Q: What does r²SCAN+rVV10 give for Hf2CuBi2 (space group I4/mmm) (remark: the magnetic order is undecided)?
A: The net spin moment is 0.00 μ_B/atom.

Task: estimate the HSE06 result for MgMnZn4Sn6Sb3As9 (space group P1).
Answer: theoretical E_g 0.49 eV

Q: What does r2SCAN give for La7Ti8Sb8O45(BO3) (space group P3)?
A: The formation energy per atom is -2.75 eV atom⁻¹.

Task: estimate the r2SCAN result for ZnAl2SnN4 (space group I-4).
Answer: bulk modulus B 182 GPa

Task: estimate the PBEsol, at the ground state's structure result for LiLaAlPN4 (space group I-4).
Answer: predicted Ce³⁺ 5d level position below the host CBM 0.47 eV

Q: What does r2SCAN give for V3Pd25In4 (space group Fm-3m)?
A: The bulk modulus B is 171 GPa.

Task: estimate the r2SCAN result for the point defect C_i in Pd15As2 (space group R-3).
Answer: binding energy of an extra carbon atom to the host lattice -0.77 eV, ΔV on adding one C atom 7.2 Å^3 and difference in total cell magnetic moment (with minus without one interstitial C atom) 0.00 μ_B

Q: What does r2SCAN give for ZnGa2P2S (space group Pmn21)?
A: The shear modulus is 49 GPa and the Young's modulus E is 123 GPa.

Q: What does r²SCAN+D4 give for GeSe2 (space group P21/c)?
A: The mass density is 4.55 g/cm³ and the energy relative to the most stable decomposition products is 9 meV atom⁻¹.
Measurements on GeSe2 (amorphous) find a density of 4.22 g/cm³.

Q: What does r²SCAN+rVV10 give for YSiTe3 (space group R-3)?
A: The V/N is 33.2 Å³/atom.

Q: What does HSE06 give for palmierite-type Ba3Nb2O8?
A: The theoretical E_g is 6.19 eV.

Q: What does r2SCAN give for Pt8Ag14F (space group P2/m)?
A: The mass density is 13.70 g/cm³, the energy relative to the most stable decomposition products is 35 meV atom⁻¹, the atomisation energy per atom is 3.89 eV atom⁻¹ and the density of states at the Fermi energy is 0.34 per eV per atom.

Task: estimate the r2SCAN result for BaW32Al4Ge4B32 (space group Cmmm).
Answer: mass density 13.39 g/cm³, atomisation energy per atom 6.95 eV atom⁻¹ and density of states at the Fermi energy 0.289 per eV per atom

Task: estimate the r²SCAN+U+rVV10 result for Cu17Al16Si4O42 (space group Cm).
Answer: V/N 10.2 Å³/atom

Task: estimate the r²SCAN+rVV10 result for Sn2SiS4 (space group I-42d).
Answer: net spin moment 0.00 μ_B/atom

Task: estimate the r2SCAN result for Ca4ReN4 (space group P-1).
Answer: shear modulus 53 GPa and Young's modulus E 133 GPa